{"compound": "Tl2HgCl2", "space_group": "I4/mmm", "method": "DFT-LDA", "remark": "doubtful: it includes the strain energy of another functional's geometry", "E_form [eV atom⁻¹]": -0.63}